crystal  space group  system  functional  spectral weight on magnetic ions normalised to the total at the poorer edge of the DMFT energy gap, assigned 0 if there is no gap or a broad band sets it [%]
FeTe$_{2}$ (iron telluride)  P$\bar{3}$m1, no. 164  double counting: fixed, bands: r2scan, kelvin: 600  r2SCAN+DMFT at 600 K with a fixed double counting  0.00
KSr7Ti5V3N16  P4mm  double counting: fixed, bands: r2scan, kelvin: 600  r2SCAN+DMFT at 600 K with a fixed double counting  0.00
Ruddlesden-Popper Sr$_{3}$Cr$_{2}$O$_{7}$  -  double counting: following, bands: pbesol, kelvin: 600  PBEsol+DMFT at 600 K  0.00
C5 Fe2 Ge1 Ti5  P4/mmm, no. 123  double counting: fixed, bands: r2scan, kelvin: 600  r2SCAN+DMFT at 600 K with a fixed double counting  0.00
AcFeNiGe$_{2}$ (actinium iron nickel germanide)  I$\bar{4}$m2, no. 119  double counting: fixed, bands: r2scan, kelvin: 600  r2SCAN+DMFT at 600 K with a fixed double counting  0.00
La2MnN4  Pnma  double counting: fixed, bands: r2scan, kelvin: 600  r2SCAN+DMFT at 600 K with a fixed double counting  0.00
CrTh$_{2}$N$_{3}$ (chromium thorium nitride)  Immm, no. 71  double counting: following, bands: pbesol, kelvin: 600  PBEsol+DMFT at 600 K  0.00
Ni-Pd-Cu compound NiPd$_{3}$Cu$_{2}$  P$\bar{3}$m1, no. 164  u: 5.0, double counting: fixed, bands: pbesol, kelvin: 600  PBEsol+DMFT at 600 K with U = 5 eV and a fixed double counting  0.00
IrMoO6  P21/c  -  PBEsol+DMFT at 600 K  0.00
VO (vanadium oxide)  Pm$\bar{3}$m, no. 221  double counting: following, bands: pbesol, kelvin: 600  PBEsol+DMFT at 600 K  0.00
D022 VPd3  I4/mmm  double counting: fixed, kelvin: 600  PBEsol+DMFT at 600 K with a fixed double counting  0.00
Mg$_{7}$NiO$_{8}$ (magnesium nickel oxide)  P4/mmm, no. 123  -  r2SCAN+DMFT at 600 K  47